PBEsol Born charges gives the cell's unreacted O-H bonds (2, held in place) around the step O-H* + Hf(OMe)4 → O-Hf(OMe)3* + MeOH on low-cristobalite SiO2(101) (single-silanol coverage: 4.9 nm⁻²) (1.6 nm² per periodic cell) (remark: not checked against measurements; rough, from few k-points) a summed infrared intensity of their stretches (before the step, field normal to the surface) of 12 km/mol.
PBEsol Born charges predicts that the cell's unreacted Si-H bonds (8, held in place) around the step PH3(g) → PH2* + H* (at two bonded surface atoms (bare Si and bare Si)) on Si(110) slab with H atoms on the remaining surface sites (1.3 nm² per periodic cell) (remark: not checked against measurements; rough, from few k-points) has a summed infrared intensity of their stretches (before the step, field normal to the surface) of 58 km/mol.
PBEsol Born charges gives the cell's unreacted Ge-H bonds (9, held in place) around the step SiH3CH3(g) → SiH2CH3* + H* (at two bonded surface atoms (bare Ge and bare Ge)) on Ge(110) slab with H atoms on the remaining surface sites (1.4 nm² per periodic cell) (remark: not checked against measurements; the product may have lower forms; rough, from few k-points) a summed infrared intensity of their stretches (after the step, field normal to the surface) of 116 km/mol.
PBEsol Born charges predicts that the cell's unreacted O-H bonds (17, held in place) around the step O-H* + SiCl4 → O-SiCl3* + HCl on α-Al2O3(0001) (hydroxylated, bridging OH: 15.3 nm⁻²) (1.4 nm² per periodic cell) (remark: not checked against measurements; the product may have lower forms; rough, from few k-points) has a summed infrared intensity of their stretches (after the step, field normal to the surface) of 90 km/mol.